Simulation summary

compound	symmetry	case	method	remark	result
monoclinic MgSn3O4	Cm, no. 8	uniaxial strain ∥ [001]: -1.2%	PBE+D3(BJ)	-	volume per atom 16 A^3/atom
rhombohedral FeBO3	R-3c, no. 167	in the ScBO3 lattice	HSEsol	-	magnetic moment per atom 1.0 μB per atom
trigonal ordered Si1.5Ge0.5C	P3m1, no. 156	-	DFT-LDA	-	density of states within about 0.2 eV of the Fermi energy 0.173 states/eV per atom
trigonal CO2	P3_221, no. 154	at 4 gigapascals	DFT-LDA	doubtful: it includes the strain energy of another functional's geometry	ΔH relative to P41212 63.97 meV atom⁻¹
cubic ordered RuGe0.5Si0.5	Fm-3m, no. 225	-	RPBE	-	density of states within about 0.2 eV of the Fermi energy 0.186 states/eV per atom; ⟨vF⟩ 8.419 10⁵ m/s
monoclinic ordered Hf0.25Zr0.25Ti0.5N	Cm, no. 8	uniaxial strain ∥ [010]: +3%	DFT (PBE)	-	density of states within about 0.2 eV of the Fermi energy 0.409 states/eV per atom
hexagonal NiPdCu2In2	P-6m2, no. 187	-	PET-OMat-S (machine-learned potential)	-	volume per atom 16 A^3/atom
CdI2-type HfSe2	-	-	PBE+D3(BJ)	-	volume per atom 24 A^3/atom